Calculated properties

| crystal | symmetry | case | method | remark | result |
|---|---|---|---|---|---|
| ZnH(OH) | P3m1, no. 156 | (011̄1) surface | r²SCAN | - | surface formation energy 0.35 J/m² |
| wadeite-type K₂HfSi₃O₉ | - | - | PBEsol | - | bulk elastic modulus 65 GPa |
| Zr₂O₂SeS | P2₁, no. 4 | - | r2SCAN+rVV10 | - | theoretical E_gap 2.52 eV |
| Mn₃AlC | Cmcm, no. 63 | - | r²SCAN | - | density 5.76 g cm⁻³; formation energy ΔEcp relative to the most competing phases -9 meV/atom; cohesive energy of the solid 4.36 eV atom⁻¹; electronic density of states at the Fermi level N(EF) 0.46 per eV per atom |
| Nb3Ag | Pm-3n | (211) surface | r²SCAN | - | WF 3.89 eV |
| Cs4CdSb4As10 | C2 | (11-1) surface | r2SCAN+rVV10 | perhaps lowered by a distortion | surface formation energy 0.15 J/m² |
| LaThSiO₄N | P2₁/c, no. 14 | - | r²SCAN | - | net spin moment 0.00 Bohr magnetons per atom |
| La31SnO32Se8S16 | Pmm2 | - | r²SCAN | - | density 5.61 g cm⁻³; formation energy ΔEcp relative to the most competing phases 19 meV/atom; cohesive energy of the solid 6.29 eV atom⁻¹ |